Simulation summary

The band of the Si-O stretch of OH bonded to Si (mixed with the motion of the slab's own bonds; the lower in wavenumber of 2 such; 2 modes per cell) at the reacting site after the step O-H* + SiMe3(OMe) → O-SiMe2(OMe)* + CH4 on low-cristobalite SiO2(101) (single-silanol coverage: 4.9 nm⁻²) (computational cell 1.6 nm² in area) was studied in rev-vdW-DF2 (remark: not checked against measurements; the product may have lower forms), where its IR band intensity per simulation cell (electric field along the surface normal) equals 210 km/mol. Within PBEsol, the band of the Si-C stretch of CH3 bonded to Si (mixed with the symmetric Si-N stretch of NH bonded to two Si; one mode per cell) at the reacting site after the step N-H* + SiMe3Cl → N-SiMe3* + HCl on β-Si3N4(0001) with 6.0 NH2 and 6.0 NH per nm² (1.5 nm² cell) (remark: not checked against measurements; the product may have lower forms; less sure, as it couples to atoms that were held; rough, from few k-points) is found to have a sum of the two in-plane components of the infrared intensity per cell of 74 km/mol.